r2SCAN meta-GGA predicts that monoclinic Hg₃La₂Si₂Zn₃ [C2] has an average distance between Zn and its 4 nearest neighbours of 2.577 Å and an average distance between Hg and its 4 nearest neighbours of 2.720 Å.

r2SCAN meta-GGA gives orthorhombic N₂Ni₃Si₄Sr₂Zn [C222] an average distance between Zn and its 4 nearest neighbours of 2.411 Å.

r2SCAN meta-GGA gives monoclinic S₂SeTeZn₄ [Pm] an average distance between Zn and its 4 nearest neighbours of 2.447 Å.

r2SCAN meta-GGA gives monoclinic SSe₂Te₃Zn₆ [Pm] an average distance between Zn and its 4 nearest neighbours of 2.535 Å.

r2SCAN meta-GGA gives orthorhombic BeO₃Zn₂ [Cmc2₁] an average distance between Zn and its 4 nearest neighbours of 1.974 Å.

HSE06 hybrid DFT predicts that monoclinic CdHgMgTe₄Zn [Cm] has an average distance between Zn and its 4 nearest neighbours of 2.704 Å and an average distance between Cd and its 4 nearest neighbours of 2.823 Å.

r2SCAN meta-GGA gives orthorhombic CdCs₂La₂Te₆Zn [Amm2] an average distance between Zn and its 4 nearest neighbours of 2.735 Å.

r2SCAN meta-GGA predicts that orthorhombic Cd₃SSe₂TeZn [Amm2] has an average distance between Zn and its 4 nearest neighbours of 2.511 Å.